Simulation summary

α-cristobalite SiO2(101) with 4.9 single silanols per nm², band of the O-H stretch of hydrogen-bonded OH bonded to Hf and Si (one mode per cell) at the reacting site before the step O-HfCl3* + N2H4 → O-HfCl2(NHNH2)* + HCl (earlier: HfCl4 binds at O-H and loses Cl as HCl), 1.6 nm² cell | rev-vdW-DF2 (remark: not checked against measurements) | integrated IR absorption intensity per cell, polarised along the surface normal: 0.4 km/mol
Si(001)-2×1 with all other surface sites capped by H, band of the bend of GeH bonded to three Si (2 modes per cell) at the reacting site after the step Cl* + H* → HCl(g) (with one atom from each of two neighbouring top atoms that aren't dimerised (SiH-Cl and GeH-H); each site atom also has an outer H), 2.4 nm² cell | rev-vdW-DF2 (remark: not checked against measurements; the product may have lower forms) | integrated IR absorption intensity per cell, polarised along the surface normal: 0.4 km/mol
(-111) facet of monoclinic HfO<sub>2</sub> hydroxylated to 2.3 terminal and 2.3 bridging OH sites per nm², band of the torsion of OH bonded to Hf (one mode per cell) at the reacting site before the step (O)2HfCl2* + H2O → (O)2HfCl(OH)* + HCl (earlier: HfCl4 binds at O-H and loses Cl as HCl, then the grafted group loses Cl as HCl to another O-H), 1.3 nm² cell | GGA-PBEsol (remark: not checked against measurements) | integrated IR absorption intensity per cell, polarised along the surface normal: 32 km/mol
β-Si<sub>3</sub>N<sub>4</sub>(0001) surface terminated with 6.0 NH<sub>2</sub> and 6.0 NH per nm², band of the wag of NH2 bonded to two Si (one mode per cell) at the reacting site after the step N-MoF5* + NH3 → N-MoF4(NH2)* + HF (earlier: MoF6 binds at N-H and loses F as HF; one surface proton had also moved), 1.5 nm² cell | rev-vdW-DF2 (remark: not checked against measurements; the product may have lower forms) | integrated IR absorption intensity per cell, polarised along the surface normal: 7.6 km/mol